1. Ti2TaNbRu4 (P4/mmm), (001) biaxial strain, ε = +0.8%: PET-MAD-S 1.6 (machine-learned potential) cell volume per atom 15.4 Å^3/atom
2. GePbC2 (P-6m2): LDA lowest optical-branch frequency at the BZ center (negative for an imaginary mode) -269.0 cm-1